Formula	Symmetry	Case	Functional	Remark	Result
pristine hexagonal-phase La2O3(0001) slab after HCl adsorption at 11.6 per nm²	-	surface area of 1.20 nm² per cell	r²SCAN+rVV10	a rebuilt layer, which a real surface needn't reach	number of back bonds broken in the simulation cell 35
bixbyite O3Y2	-	Bi atom occupying an Y lattice site (Bi_Y), charge -3, spin 1/2, on the Y site with 6 O at a mean 2.28 Å, about C1 symmetry, nucleus: O with 3 Y at 2.13 to 2.25 Å, 2.85 Å from the atom with the most spin	r²SCAN on HSE06 geometries	this charge is never the stable one	¹⁷O NQCC -1.39 MHz; net spin within the atom's Voronoi cell 0.086 electrons
(2×1) Si(001) with H termination everywhere else	-	band of the Si-Cl stretch of Cl bonded to Si (one mode per cell) at the reacting site before the step Cl* + H* → HCl(g) (with both atoms from the first of two neighbouring top atoms that aren't dimerised (SiH-Cl and GeH-H); each site atom also has an outer H), in-plane cell area of 2.4 nm²	rev-vdW-DF2	not checked against measurements	out-of-plane IR intensity per cell 22 km/mol
ordered Hf0.5Zr0.5O2	#7	F atom occupying an O lattice site adjacent to a La atom occupying a Hf lattice site (F_O–La_Hf), polar orthorhombic phase, Hf and Zr in alternate (001) planes, charge 0, on the O site with 2 Hf at 2.04 to 2.13 Å and 1 Zr at 2.17 Å, atom: Hf with 6 O at 2.08 to 2.23 Å and 1 F at 2.10 Å, 2.1 Å from the defect	HSE06 ΔSCF on r²SCAN geometries	such values missed their lab check, which had only other elements; the frozen core may make Hf's shifts 10 to 20% too large	Hf 4f core-level shift relative to the perfect crystal 0.31 eV
monoclinic HfO2	-	Sn atom occupying a Hf lattice site adjacent to a W atom occupying a Hf lattice site (Sn_Hf–W_Hf), defect charge of +2	DFT-r2SCAN	such values missed their lab check, which had only other elements	initial-state Hf 4f core-level binding energy shift relative to the pristine crystal for an atom 3.2 Å from the defect center 0.60 eV; initial-state Hf 4f core-level binding energy shift relative to the pristine crystal for an atom 4.4 Å from the defect center 0.24 eV
clean Pt(111) single-crystal surface	-	ordered monolayer of the thiol C12H23F3S (R-SH → RS* + ½ H2, R = 12,12,12-trifluorododecyl)	optB88-vdW on rev-vdW-DF2 geometries	not checked against measurements; a small difference, which magnifies errors	incremental reaction energy per added molecule (3.75 → 4.28 nm⁻², negative if exothermic) -2.3 eV; incremental reaction energy per added molecule (4.28 → 5.00 nm⁻², negative if exothermic) -1.7 eV
am-Ga2O3	-	O atom (bonded to 3 Ga; 2.74 Å from the defect) (the lower in coupling of 2 such) at interstitial H (charge -1; as H on metal; nearest metals Ga at 1.6 Å, Ga at 1.8 Å, Ga at 2.8 Å, Ga at 2.8 Å and Ga at 3.0 Å)	DFT-r2SCAN	such values missed their lab check; a learned potential made the glass; usually not the lowest form at this charge; includes a lasting rearrangement of the glass	¹⁷O C_Q 4.82 MHz; asymmetry parameter of the nuclear quadrupole interaction 0.75
uncovered (111) face of iridium	-	surface Ir atom (bonded to 9 Ir, and to N of the adsorbate; 0.1 Å above the adsorbate-free surface's top heavy atom) beside intact adsorbed HNEtMe, θ = 0.98 nm⁻²	r²SCAN on r²SCAN+rVV10 geometries	-	Q_Bader of Ir (ground state) 0.11 e; final-state Bader charge of Ir, including the core-hole charge -0.05 e
wurtzite AlN	-	B atom occupying an Al lattice site adjacent to a S atom occupying a N lattice site (B_Al–S_N), minimum-energy configuration at every charge state	DFT-r2SCAN	not checked against measurements	lowest eigenvalue of the elastic dipole tensor in charge state +1, with the Fermi level at the VBM (positive for lattice expansion) -2.8 eV; median eigenvalue of Pij for q = +1 and EF = Ev (positive = lattice expansion) 2.2 eV; maximum eigenvalue of the elastic dipole tensor Pij for q = +1 and EF = E_VBM (positive = expansive) 8.8 eV
ferromagnetic Ni(100) slab with one Zn-for-Ni substitution 3.4 Å below the surface	-	-	r²SCAN+rVV10 on rescaled rev-vdW-DF2 geometries	the same calculation in rev-vdW-DF2 missed its lab check on pure metals	substitution energy of Zn for Ni relative to solid Zn and ferromagnetic bulk Ni -0.38 eV; segregation energy ΔE_seg referenced to a like site 5.2 Å beneath the surface (negative values favour this site) 0.03 eV
solid Al2Cu2(OiPr)10	-	molecular crystal, space group P21/c, 2 formula units per primitive cell, an ordered model of a disordered crystal	rev-vdW-DF2	-	mass per unit volume 1.256 g/cm^3; lattice parameter (unique axis) 15.811 Å
surface reaction COH_ads → OH_ads + C_ads at the Al/Ru-terminated (110) surface of RuAl	-	-	r²SCAN+rVV10//rev-vdW-DF2	not checked against measurements; the slab's lower magnetic state isn't used	reaction energy relative to isolated adsorbed species, without coadsorbate interactions -0.54 eV
HBr/GeO2(110) (rutile, 0.9 molecules nm⁻² adsorbed on the clean surface)	-	surface area of 1.07 nm² per cell	rev-vdW-DF2//r²SCAN+rVV10	sensitive to the slab's thickness	change in vacuum level on surface modification, aligned to the potential in the slab interior -0.15 eV
clean TiO2(110) surface of rutile	-	reaction MeOH → OMe* + H* (dissociative adsorption), A = 1.15 nm² per surface cell	transition-state theory on r²SCAN+rVV10	this method missed its lab check on barriers; sensitive to the slab's thickness	log10[k(100 °C)/s⁻¹], starting from the adsorbed state 11.9; log10[k(200 °C)/s⁻¹], starting from the adsorbed state 12.0; log10[k(300 °C)/s⁻¹], starting from the adsorbed state 12.1; log10[k(400 °C)/s⁻¹], starting from the adsorbed state 12.2
SiO2 on (1-100)-oriented GaN	-	Si atom (bonded to 2 O at 1.61 to 1.68 Å, 1 N at 1.80 Å and 1 Si at 2.48 Å; 1.4 Å from the defect's centre; 0.8 Å into the amorphous SiO2 from the interface) at an O vacancy (charge 0; 1.4 Å into the amorphous SiO2 from the interface) in a stack	r²SCAN ΔSCF on HSE06 geometries	atoms' shifts narrowly missed their lab check; one small model of the interface; the frozen core made Si's shifts 12% too large in test molecules	Si 2p binding energy shift relative to the average inside the defect-free amorphous SiO2 -1.37 eV
OH-terminated α-Al2O3(0001) with a bridging-OH coverage of 15.3 per nm²	-	reaction O-Al(OiPr)2* + H2O → O-Al(OH)(OiPr)* + iPrOH (co-reactant's ligand exchange; following O-H* + Al(OiPr)3 → O-Al(OiPr)2* + iPrOH; the grafted Al is bonded to one O and two OH of the surface), A = 1.37 nm² per surface cell	r²SCAN+rVV10	-	net Bader charge of the reacting Al atom at the saddle point 2.60 e; net Bader charge of the reacting H atom at the saddle point 0.62 e